Calculated properties

formula, case, method, remark, result
amorphous In-Ga-Zn-O (In:Ga:Zn = 1:3:6), "O atom (bonded to 2 Ga and 1 Zn; 3.71 Å from the defect) at an O vacancy (charge +2; the missing O was bonded to 1 Ga and 3 Zn; nearest metals Zn at 2.2 Å, Ga at 2.3 Å, Zn at 2.5 Å, Zn at 2.6 Å and Ga at 3.1 Å)", r2SCAN meta-GGA, such values missed their lab check; a learned potential made the glass; includes a lasting rearrangement of the glass, quadrupole coupling C_Q of ¹⁷O 5.58 MHz; field-gradient asymmetry η 0.24
"indium gallium oxide (amorphous, 1 In per 2 Ga)", "O atom (bonded to 1 In and 2 Ga; 2.60 Å from the defect) at interstitial H (charge -1; as a hydroxyl; nearest metals Ga at 2.5 Å, In at 2.7 Å, Ga at 2.8 Å, Ga at 3.0 Å and In at 3.1 Å)", r2SCAN meta-GGA, "such values missed their lab check; a learned potential made the glass; metals trap two of the electrons, and in HSE06 such forms are almost never as stable as charge +1", quadrupole coupling C_Q of ¹⁷O 6.58 MHz; field-gradient asymmetry η 0.31
amorphous In-Ga-Zn oxide (In:Ga:Zn = 2:1:3), "O atom (bonded to 1 In and 3 Zn; 3.27 Å from the defect) at an O vacancy holding one H (charge -1; as H on metal; the missing O was bonded to 1 In and 3 Zn; nearest metals In at 1.6 Å, Zn at 2.0 Å, Zn at 2.0 Å, Zn at 2.2 Å and Zn at 3.1 Å)", HSE06 on r2SCAN geometries, "such values missed their lab check; a learned potential made the glass; it may ionize in a larger cell; metals trap two of the electrons, and in HSE06 such forms are almost never as stable as charge +1", quadrupole coupling C_Q of ¹⁷O 3.12 MHz
"indium gallium oxide (amorphous, 1 In per 5 Ga)", "O atom (bonded to 3 Ga at 1.87 to 1.99 Å), pristine, quenched model 4", r2SCAN meta-GGA, such values missed their lab check; a learned potential made the glass, quadrupole coupling C_Q of ¹⁷O 3.36 MHz; field-gradient asymmetry η 0.86